Simulation summary

reaction Co(iPr-amd)2* → Co(iPr-amd)* + iPr-amd* on Si-terminated CoSi2(111) precovered with 4.0 CH3 per nm², 1.49 nm² cell, iPr-amd: N,N'-diisopropylacetamidinate by rev-vdW-DF2 (remark: the surface itself rearranges; the program warned about an electronic state; a lower path may have been missed; DFT didn't follow the whole path) -> length of the breaking Co-N bond in the transition state 2.78 angstrom, magnitude of the TS imaginary frequency with the slab atoms held fixed 30 cm⁻¹, q_Bader(ads) at the TS -0.70 e, zero-point vibrational energy correction to the forward reaction barrier 0.05 eV